First-principles data

Compound	Space group	Case	Theory	Remark	ΔE$_{sub}$ [eV]
tetragonal Al$_{5}$Ru$_{8}$Ti$_{3}$	I4mm	tin replacing aluminum (Sn$_{Al}$) (site 1 of 5), 1 out of 10	GGA-PBEsol	-	0.82
Cd3PI3	Pm	Si substituting for P, 1 in 4	GGA-PBEsol	-	1.99
PtNi3Si4	P21/m	Zn substituting for Si (next to 6 Ni and 2 Si), 1 in 16	r2SCAN+SOC	doubtful: it includes the strain energy of another functional's geometry	0.29
hexagonal Al$_{5}$Co$_{2}$	P6$_{3}$/mmc	iron replacing cobalt (Fe$_{Co}$) (6-fold site), 1 out of 8	r²SCAN	-	1.19
Sr2HfTiO6	C2/m	Ta substituting for Ti, 1 in 4	r2SCAN+D3(BJ)-ATM	-	1.26
CsRbBr2F2	I4mm	K substituting for Rb, 1 in 5	WC	-	0.11
GaAlPSb	Pm	Se substituting for Sb (site 2 of 2), 1 in 8	r²SCAN	-	-0.04
orthorhombic MnCaBaTe$_{3}$	Cmcm	antimony replacing tellurium (Sb$_{Te}$) (6-fold site), 1 out of 18	r²SCAN	not the ground state	1.85
hexagonal germanium diiodide	P6$_{3}$mc	lead replacing germanium (Pb$_{Ge}$), 1 out of 8	r2SCAN+rVV10	-	-1.12
KNaS	Pnma	Se substituting for S, 1 in 8	LDA	doubtful: it includes the strain energy of another functional's geometry	0.23
rhombohedral AsP$_{3}$	R3m	silicon replacing arsenic (Si$_{As}$), 1 out of 16	SevenNet-l3i5 (machine-learned potential)	doubtful: it includes the strain energy of another functional's geometry	0.24
trigonal Al$_{8}$Hf$_{3}$Sc	P3m1	tin replacing aluminum (Sn$_{Al}$) (site 3 of 4), 1 out of 24	MACE-MPA-0 (machine-learned potential)	-	1.06
tetragonal Zr$_{3}$GeO$_{8}$	I-42m	lithium replacing zirconium (Li$_{Zr}$) (8-fold site), 1 out of 6	GGA-PBEsol	-	11.52
monoclinic Zn$_{3}$Cd$_{3}$Se$_{5}$Te	Cm	indium replacing cadmium (In$_{Cd}$) (site 2 of 3), 1 out of 9	r2SCAN+rVV10+SOC	doubtful: it includes the strain energy of another functional's geometry	1.20
melilite-type CuBa$_{2}$Ge$_{2}$O$_{7}$	-	nitrogen replacing oxygen (N$_{O}$) (next to 2 Ge), 1 out of 28	SevenNet-l3i5 (machine-learned potential)	-	4.18
B20 RuGe	P213	Mn substituting for Ru, 1 in 16	r2SCAN+rVV10	-	0.06
Y2LuScO6	P-6m2	S substituting for O (next to 3 Lu), 1 in 18	GAM	doubtful: it includes the strain energy of another functional's geometry	4.57
rhombohedral Al$_{3}$Pd$_{4}$Y	R-3m	germanium replacing aluminum (Ge$_{Al}$) (7-fold site), 1 out of 12	N12	doubtful: it includes the strain energy of another functional's geometry	0.43
trigonal Cd$_{3}$Mg$_{3}$Se$_{5}$Te	P3m1	phosphorus replacing selenium (P$_{Se}$) (site 5 of 5), 1 out of 20	GGA-PBEsol	-	2.72
orthorhombic Hf$_{2}$PbBaO$_{6}$	Amm2	zirconium replacing hafnium (Zr$_{Hf}$), 1 out of 6	MACE-MPA-0 (machine-learned potential)	-	0.73
MoNiAs	P-62m	Pb substituting for As (3-fold site), 1 in 9	GGA-PBEsol	-	2.98
orthorhombic CdCu$_{2}$Ca$_{5}$	Fmmm	aluminum replacing cadmium (Al$_{Cd}$), 1 out of 4	GGA-PBEsol	-	0.32
AlN	R3m	C substituting for N (site 2 of 5), 1 in 35	PBEsol+D4	-	5.24
SnSb2Te4	R-3m	Hf substituting for Sb, 1 in 8	r2SCAN+rVV10+SOC	doubtful: it includes the strain energy of another functional's geometry	-1.59